DFT results

* Li<sub>3</sub>Cu<sub>3</sub>MgNiO<sub>8</sub> [#166]: r²SCAN+U density 5.01 g/cm³
* Cs<sub>2</sub>HgS<sub>2</sub> [#55]: r²SCAN+rVV10 shear modulus 8 GPa, Young's modulus 21 GPa
* ZrNbSi<sub>2</sub> [#59]: r2SCAN volume 16.4 Å³/atom
* Y<sub>2</sub>PtSe<sub>4</sub> [#14]: r²SCAN+rVV10 volume 23.7 Å³/atom
* PtZrIrS<sub>5</sub> [#2]: r²SCAN+rVV10 volume 20.0 Å³/atom
* TaWTe<sub>5</sub> [#11], no spin: r²SCAN+rVV10 formation energy -0.19 eV/atom
* Mg<sub>4</sub>Co<sub>8</sub>Si<sub>16</sub>O<sub>39</sub>ClF<sub>9</sub> [#1]: r²SCAN+U+rVV10 volume 13.7 Å³/atom
* NiGaAlS<sub>4</sub> [#74]: r²SCAN+rVV10 density 3.87 g/cm³, cohesive energy 4.34 eV/atom
* TiV3N4 [Cmmm], no spin: r2SCAN volume 8.8 Å³/atom
* Ba11Fe6O8(AsO3)2(AsO4)6 [C2]: r2SCAN density 4.87 g/cm³, energy above competing phases 89 meV/atom, cohesive energy 5.09 eV/atom
* Cu<sub>2</sub>Cd<sub>2</sub>SnSe<sub>5</sub> [#5], no spin: r²SCAN+rVV10 volume 25.0 Å³/atom
* Mn<sub>4</sub>Te<sub>5</sub> [#87]: r2SCAN formation energy -0.47 eV/atom
* NbVO5 [Pnma]: r2SCAN electronic permittivity by r2SCAN 4.83
* Cu<sub>2</sub>CoScO<sub>5</sub> [#15]: r²SCAN+U formation energy -1.74 eV/atom
* LiZn<sub>2</sub>O<sub>2</sub>F [#36]: derived from G0W0@HSE06 widening of HSE06's gap by G0W0 1.40 eV
* CrHf2N2 [I4/mmm]: r2SCAN volume 12.2 Å³/atom
* PrZn<sub>3</sub> [#62]: r2SCAN volume 19.6 Å³/atom
* PbO<sub>2</sub> (plumbic oxide) [#225]: r2SCAN shear modulus 32 GPa, Young's modulus 89 GPa
* BaYNiO<sub>4</sub> [#11]: r²SCAN+U density 6.26 g/cm³, energy above competing phases 51 meV/atom, states at Fermi level 0.04 per eV per atom
* Cd<sub>4</sub>GeTe<sub>6</sub> [#9]: HSE06+D3 formation energy -0.33 eV/atom
* Pd5Te4 [P2]: r²SCAN+rVV10 magnetic moment 0.00 μB/atom
* CoGa<sub>3</sub> [#136], (111) surface plane, no spin: r2SCAN work function 4.30 eV
* Y<sub>2</sub>GeAs<sub>3</sub> [#164]: r2SCAN shear modulus 38 GPa, Young's modulus 97 GPa
* ZnCo3Fe7GeO16 [P1]: r²SCAN+U magnetic moment 0.46 μB/atom